Computed values

- parallel heterobilayer of MgCl2 on PtSe2 with AbC BcA stacking, site letters run upward, cations lowercase and anions uppercase, layers constrained to equal in-plane lattice constants: HSE06 on r2SCAN+rVV10 geometries (remark: not checked against measurements) theoretical VBM–CBM gap 1.90 eV
- glassy ZrO2, reaction Zr-O + HBr → Zr-Br + H-O of one molecule with one Zr-O bond, for one 2.18 Å Zr–O linkage taken as typical, its attacked Zr starting with 7 bonds to O and its outgoing O with 3 to Zr at 102° and 103° to the linkage, once the molecule has reacted: r2SCAN+rVV10 (remark: a learned potential made the glass; other bonds change too; the attacked bond doesn't fully break) Bader atomic charge Q of the attacked zirconium centre 2.64 e, atoms-in-molecules (AIM) net charge of the leaving oxygen -1.34 e, q_Bader(Br of the molecule) -0.67 e, Bader charge of the transferred hydrogen 0.64 e